| compound | case | theory | remark | solution energy (taking up monoclinic TaON and giving off monoclinic HfO2) [eV per Ta] | change on doping in the vacuum-level step (face near the dopants minus far face) [eV] |
|---|---|---|---|---|---|
| vacuum-separated HfO$_{2}$ (101) slab containing 6 cation planes and constructed from the tetragonal structure (space group P42/nmc) | indexed on a 3.6 × 3.6 × 5.2 Å cell, bare, doped with 1 Ta for Hf and 1 N for O per 45 Å² cell, dopants in the second cation layer | LDA on r²SCAN+rVV10 geometries | not checked against measurements; includes the doped film's leaving its phase | 0.001 | -2.35 |